Calculated properties

With GGA-PBEsol, we obtain for C40 tantalum disilicide (P6₂22) (at 10 GPa) an electronic density of states near the Fermi level (within about 0.2 eV) of 0.334 states/eV per atom.
Calculations on Y₆AgAu₃In₂ (I4mm) with optB86b-vdW yield an electronic density of states near the Fermi level (within about 0.4 eV) of 0.749 states/eV per atom.
With PET-MAD-S 1.6 (machine-learned potential), we obtain for MgAuZn₂ (I4/mmm) a cell volume per atom of 16 Å³ per atom.
With LDA, we obtain for Ag₂RuBr₆ (Fm3̄m) (remark: not the ground state) an electronic density of states near the Fermi level (within about 0.2 eV) of 0.723 states/eV per atom, a spin polarisation in the vicinity of the Fermi level of -18.65 % and a largest single-site spin moment (m_max) of 0.795 Bohr magnetons.
With HSE06, we obtain for MgZn₃Se₄ (R3m) a cell volume per atom of 24 Å³ per atom.
Calculations on NaCuInGaTe₄ (I4̄) with r²SCAN yield a density of 5.036 g/cc, a mean nearest-neighbor separation of 2.691 Å, an a-axis length of 6.519 Å, a c-axis lattice parameter of 12.13 Å and a mean distance between the sodium site and the 4 closest atoms of 2.970 Å.
With PBEsol+SOC, we obtain for KIrS₂ (R3m) (uniaxial strain ε = +3% along [0001]) a minimum optical phonon frequency ω_min at the Γ point (imaginary modes negative) of 95.05 cm-1.
With GGA-PBEsol, we obtain for Ga5Al2SbAs6 (R3m) (+2% uniaxial strain along [11-20]) an a-axis length of 4.053 Å, a c-axis lattice parameter of 69.27 Å, a density of 4.860 g/cc, a mean nearest-neighbor separation of 2.465 Å, a shortest Sb–X distance (X in the first shell) of 2.565 Å and a maximum distance from Sb to its first-shell neighbors of 2.639 Å.
With HSE06, we obtain for 2H-silicon carbide (+0.8% equibiaxial strain in (112̄0)) a theoretical band gap of 3.2 eV. Measurements on unstrained SiC (2H, P63mc) find a band gap of 3.2 eV.
Calculations on YHBrI (P6₃mc) (at 3 GPa) with DD-PBE0 yield a theoretical band gap of 4.2 eV.
With AM05, we obtain for KRbGeAs2 (Ima2) a harmonic mean of the directional hole effective masses of 1.010 m₀.
Calculations on D022 WNi₃ with GGA-PBEsol yield a minimum optical phonon frequency ω_min at the Γ point (imaginary modes negative) of 183.6 cm-1, a ρ_ph(300 K) in the ab plane of 16.06 μΩ cm, a ρ_ph(300 K) along c of 53.15 μΩ cm, an electron-phonon mass enhancement parameter λ of 0.371 and an electron mean free path λ (300 K) of 5.551 nm.